With DFT-r2SCAN, we obtain for a neutral Sb monovacancy (site 2 of 2) in Ca8Sb5Te (I-4, tetragonal) (28-atom cell) (remark: doubtful: the average over energy may be far from the value at the Fermi level itself, and can even change the other way) an electronic density of states near the Fermi level (within about 0.4 eV) of 0.103 states/eV per atom.